First-principles data

Task: estimate the DFT (PBEsol) result for Zn/Hf co-substituted wurtzite AlN with cation-site fractions of 8.33% Zn and 8.33% Hf ((0001) film, biaxial strain ε = +1%, one quasi-random cation arrangement in an Al40Zn4Hf4N48 cell) (remark: not checked against measurements).
Answer: static k value perpendicular to the c-axis at fixed strain 9.26 and static relative permittivity ε_r along c at constant strain 12.54

Task: estimate the DFT (PBEsol) result for wurtzite-structure Ga0.75Sc0.25N with 12.5% of its cation sites occupied by Y (cell and ions relaxed to zero stress, single Ga30Sc12Y6N48 SQS cell) (remark: not checked against measurements).
Answer: static k value perpendicular to the c-axis at fixed strain 11.76 and static relative permittivity ε_r along c at constant strain 16.03

Q: What does r2SCAN+rVV10 give for Al0.75Sc0.25N (wurtzite), O content 6.25% of anion sites, compensating cation vacancies 2.08% of cation sites (cell and ions relaxed to zero stress, single Al35Sc12N45O3 SQS cell)?
A: The static k value perpendicular to the c-axis at fixed strain is 8.85 and the static relative permittivity ε_r along c at constant strain is 11.52.

Q: What does DFT (PBEsol) give for Mg/Hf co-substituted wurtzite AlN with cation-site fractions of 25% Mg and 25% Hf (cell and ions relaxed to zero stress, single Al24Mg12Hf12N48 SQS cell)?
A: The static k value perpendicular to the c-axis at fixed strain is 9.95 and the static relative permittivity ε_r along c at constant strain is 16.06.